Computed values

HSE06@PBE run on LaSb5O12 (R-3m, No. 166) finished: theoretical Eg^dir = 4.697 eV